| Crystal | Symmetry | Method | Remark | Bulk modulus [GPa] |
|---|---|---|---|---|
| Tl2LiMnH6 | P-3m1 | MACE-MPA-0 (machine-learned potential) | - | 15 |
| Co<sub>5</sub>PtNi<sub>2</sub> | Cm, no. 8 | PET-OMat-S (machine-learned potential) | - | 193 |
| HfGeN2O | Cc | MACE-MPA-0 (machine-learned potential) | - | 44 |
| SnSi<sub>7</sub>Ge<sub>8</sub> | P3m1, no. 156 | DFT-PBEsol | - | 76 |
| Pt<sub>6</sub>Cu<sub>3</sub>NiAl<sub>6</sub> | I4mm, no. 107 | EAM (force field) | doubtful: it relaxed to a cell whose proportions differ from the given one's by over 8% | 155 |
| Y<sub>4</sub>PoTe<sub>3</sub> | Pm-3m, no. 221 | DFT (r2SCAN) | - | 64 |
| Ga<sub>2</sub>SSe<sub>2</sub> | Cm, no. 8 | DFT-PBEsol | doubtful: it relaxed to a cell whose proportions differ from the given one's by over 8% | 33 |
| SrMg2I6 | C2/m | SevenNet-l3i5+D3(BJ) (machine-learned potential) | - | 15 |